{"formula": "Sb-substituted Ge dangling-bond site (two Ge and one O back-bonds) near the GeO2/Ge(001) interface", "case": "in the germanium, 0.8 Å away from interface 1", "xc": "HSE06", "remark": "one site in one model; shallow levels aren't counted", "stable defect charge state q from VBM to CBM of Ge [e]": 0.00}